[r²SCAN] rhombohedral ZrNb6 intermetallic in R-3, No. 148: volume = 19 Å³/atom